{"formula": "W3VS7Te", "sg": "P3m1", "case": "neutral W vacancy (site 3 of 3), 36-atom cell, from the pure elements", "xc": "rVV10", "E_f [eV]": 4.99}
{"formula": "Ta4CoSi", "sg": "P4/mcc", "case": "neutral Si vacancy, 24-atom cell, from the pure elements", "xc": "r2SCAN", "E_f [eV]": 3.79}
{"formula": "Ga5RhZr3", "sg": "P31m", "case": "neutral missing Zr atom, 27-atom cell, from the pure elements", "xc": "r2SCAN+SOC", "remark": "doubtful: it includes the strain energy of another functional's geometry", "E_f [eV]": 2.51}
{"formula": "SnInNi6", "sg": "P-6m2", "case": "neutral missing Ni atom (site 2 of 2), 24-atom cell, from the pure elements", "xc": "AM05", "remark": "doubtful: it includes the strain energy of another functional's geometry", "E_f [eV]": 1.04}
{"formula": "NbTi3Ge8", "sg": "C222", "case": "neutral missing Ti atom (site 2 of 2), 24-atom cell, from the pure elements", "xc": "PBEsol", "E_f [eV]": 3.29}
{"formula": "Bi2RuZr6", "sg": "P31m", "case": "neutral Ru on the Bi site, 27-atom cell, from the pure elements", "xc": "r2SCAN", "E_f [eV]": 1.39}
{"formula": "Cu3Sr5", "sg": "Fmmm", "case": "neutral missing Sr atom (4-fold site), 32-atom cell, Cu-rich", "xc": "r2SCAN", "E_f [eV]": 0.44}
{"formula": "Rh9La3B2Ge", "sg": "P-3m1", "case": "neutral missing B atom, 30-atom cell, from the pure elements", "xc": "SevenNet-l3i5 (machine-learned potential)", "remark": "doubtful: it relaxed to a cell whose proportions differ from the given one's by over 8%", "E_f [eV]": 1.32}
{"formula": "Hg4Cd4S5Te3", "sg": "Pm", "case": "neutral missing Hg atom (site 2 of 4), 32-atom cell, from the pure elements", "xc": "r2SCAN", "remark": "doubtful", "E_f [eV]": 1.44}
{"formula": "Y2Ni4ZnAs3", "sg": "P-4m2", "case": "neutral Y vacancy, 30-atom cell, from the pure elements", "xc": "PBEsol", "E_f [eV]": 4.35}
{"formula": "WNb3", "sg": "R-3m", "case": "neutral missing W atom, 32-atom cell, Nb-rich", "xc": "LDA", "remark": "doubtful: it includes the strain energy of another functional's geometry", "E_f [eV]": 3.67}
{"formula": "AgScTe2", "sg": "R3m", "case": "neutral missing Te atom (4-fold site), 28-atom cell, from the pure elements", "xc": "PBEsol", "E_f [eV]": 2.29}
{"formula": "MoOBr4", "sg": "I4", "case": "neutral missing O atom, 30-atom cell, from the pure elements", "xc": "HSE06", "remark": "doubtful: it includes the strain energy of another functional's geometry", "E_f [eV]": 2.48}
{"formula": "Sn3Sb4", "sg": "P-43m", "case": "neutral missing Sb atom, 28-atom cell, Sb-rich", "xc": "MS0", "remark": "doubtful: it includes the strain energy of another functional's geometry", "E_f [eV]": 1.04}
{"formula": "OsSr2O6", "sg": "P-3", "case": "neutral O self-interstitial, 27-atom cell, from the pure elements", "xc": "PBEsol", "E_f [eV]": 1.21}
{"formula": "Sn6Cu3Au2Co", "sg": "P3m1", "case": "neutral missing Au atom (next to 1 Co, 1 Cu and 6 Sn), 36-atom cell, from the pure elements", "xc": "HSE06", "remark": "doubtful: it includes the strain energy of another functional's geometry", "E_f [eV]": 1.21}